Computed values

Q: What does BEEF-vdW give for gallium at the zirconium position in zircon-type ZrSiO₄ (1 of 6 replaced) (remark: doubtful: the moment doesn't fit the electron count, so bands are partly filled on this k-mesh)?
A: The total spin moment m_s of the cell is 0.697 Bohr magnetons and the maximum local spin moment is 0.043 Bohr magnetons.

Task: estimate the LDA result for a neutral missing aluminum atom (site 1 of 2) in rhombohedral AlO₆Y₃ (R-3) (cell size N_atoms = 40).
Answer: total spin moment m_s of the cell 3 Bohr magnetons and maximum local spin moment 0.314 Bohr magnetons

Q: What does PBEsol+D3(BJ) give for a neutral Ga vacancy (site 2 of 2) in InGa6P7 (R3) (28-atom cell) (remark: doubtful: the moment doesn't fit the electron count, so bands are partly filled on this k-mesh)?
A: The total spin moment m_s of the cell is 1.225 Bohr magnetons and the maximum local spin moment is 0.162 Bohr magnetons.

Q: What does mTASK give for gold at the copper position in rhombohedral AgCuF₆ (R-3) (1 of 4 replaced)?
A: The total spin moment m_s of the cell is 2 Bohr magnetons and the maximum local spin moment is 0.968 Bohr magnetons.

Q: What does vdW-DF2 give for germanium at the aluminum position in langasite-type Al₃Ca₃NbO₁₄Si₂ (1 of 6 replaced)?
A: The total spin moment m_s of the cell is 0.999 Bohr magnetons and the maximum local spin moment is 0.296 Bohr magnetons.

Q: What does r2SCAN give for a neutral missing bromine atom in a sheet of Br₂FY (cell size N_atoms = 36)?
A: The total spin moment m_s of the cell is 1 Bohr magnetons and the maximum local spin moment is 0.174 Bohr magnetons.

Task: estimate the r2SCAN+D3(BJ)-ATM result for S substituting for N (site 1 of 4) in GeSiN2O (Pc) (1 in 16).
Answer: total spin moment m_s of the cell 1 Bohr magnetons and maximum local spin moment 0.182 Bohr magnetons

Q: What does AK13 give for V substituting for Cd in Cu2CdSiS4 (Pmn21) (1 in 4)?
A: The total spin moment m_s of the cell is 2.999 Bohr magnetons and the maximum local spin moment is 2.708 Bohr magnetons.

Task: estimate the r2SCAN+rVV10 result for platinum at the tantalum position in wolframite indium orthotantalate (1 of 4 replaced).
Answer: total spin moment m_s of the cell 1 Bohr magnetons and maximum local spin moment 0.327 Bohr magnetons

Q: What does PBEsol give for Ga substituting for Ge in Li2CdGeO4 (Pmn21) (1 in 4)?
A: The total spin moment m_s of the cell is 1 Bohr magnetons and the maximum local spin moment is 0.172 Bohr magnetons.

Task: estimate the BLYP result for indium at the calcium position (site 3 of 3) in breyite (monocalcium silicate) (1 of 6 replaced).
Answer: total spin moment m_s of the cell 1 Bohr magnetons and maximum local spin moment 0.519 Bohr magnetons

Task: estimate the mBJ result for nitrogen at the oxygen position in rock-salt zinc(II) oxide (Fm-3m) (25% N-doped).
Answer: total spin moment m_s of the cell 0.972 Bohr magnetons and maximum local spin moment 0.483 Bohr magnetons

Task: estimate the MS1 result for a neutral missing lithium atom (site 2 of 2) in orthorhombic Cl₈CrLi₅ (Cmmm) (cell size N_atoms = 28).
Answer: total spin moment m_s of the cell 5 Bohr magnetons and maximum local spin moment 2.630 Bohr magnetons

Q: What does PBEsol give for aluminum at the manganese position in orthorhombic HMnNiO₃ (Cmc2₁) (1 of 4 replaced)?
A: The total spin moment m_s of the cell is 4 Bohr magnetons and the maximum local spin moment is 3.200 Bohr magnetons.

Task: estimate the SCAN result for a neutral missing lutetium atom in orthorhombic Al₂LaLuO₆ (Imm2) (cell size N_atoms = 40).
Answer: total spin moment m_s of the cell 3 Bohr magnetons and maximum local spin moment 0.482 Bohr magnetons

Task: estimate the HSE06 result for bismuth at the molybdenum position in pyrochlore Mo₂O₇Y₂ (1 of 8 replaced).
Answer: total spin moment m_s of the cell 13 Bohr magnetons and maximum local spin moment 1.649 Bohr magnetons

Task: estimate the r2SCAN+D3(BJ) result for a neutral Li vacancy in LiO (P42/mnm) (32-atom cell).
Answer: total spin moment m_s of the cell 0.999 Bohr magnetons and maximum local spin moment 0.303 Bohr magnetons

Q: What does r2SCAN give for sulfur at the fluorine position in cubic F₆Fr₂NaRh (Fm-3m) (1 of 18 replaced) (remark: doubtful)?
A: The total spin moment m_s of the cell is 0.333 Bohr magnetons and the maximum local spin moment is 0.169 Bohr magnetons.

Task: estimate the r2SCAN result for iron at the nickel position in trigonal CoGa₆Ni₂ (P-3m1) (1 of 8 replaced) (remark: doubtful).
Answer: total spin moment m_s of the cell 1.616 Bohr magnetons

Task: estimate the PBEsol+SOC result for Sb substituting for Te (10-fold site) in Tl4PbTe3 (I4/mcm) (16.7% Sb) (remark: doubtful).
Answer: total spin moment m_s of the cell 0.103 Bohr magnetons and maximum local spin moment 0.013 Bohr magnetons

Q: What does r2SCAN+D3(BJ) give for oxygen at the chlorine position (site 2 of 3) in triclinic Cl₃MoS (P-1) (1 of 24 replaced)?
A: The total spin moment m_s of the cell is 7 Bohr magnetons and the maximum local spin moment is 0.765 Bohr magnetons.

Task: estimate the PBEsol result for a neutral missing copper atom in tetragonal CuF₅Rb₂ (P4/mmm) (cell size N_atoms = 32) (remark: doubtful: the moment doesn't fit the electron count, so bands are partly filled on this k-mesh).
Answer: total spin moment m_s of the cell 1.514 Bohr magnetons and maximum local spin moment 0.934 Bohr magnetons

Task: estimate the LDA result for Cr substituting for Ga in β-GaS (P63/mmc) (1 in 16).
Answer: total spin moment m_s of the cell 3 Bohr magnetons and maximum local spin moment 2.637 Bohr magnetons

Q: What does WC give for a neutral missing phosphorus atom (site 6 of 8) in monoclinic Al₅Ga₂InP₈ (Pm) (cell size N_atoms = 32) (remark: doubtful: the moment doesn't fit the electron count, so bands are partly filled on this k-mesh)?
A: The total spin moment m_s of the cell is 0.778 Bohr magnetons and the maximum local spin moment is 0.154 Bohr magnetons.